Formula; Space group; System; Method; Remark; Hole mass (harmonic mean over directions) [m_e]
diphosphorus pentaselenide; Fdd2; under biaxial strain of +2.4% in the (100) plane, other dimensions fixed; optB88-vdW; doubtful: the gap is so narrow that the bands may be inverted; 0.931
LuPb2SbO6; P4/mmm; -; DFT (PBEsol); doubtful; 0.797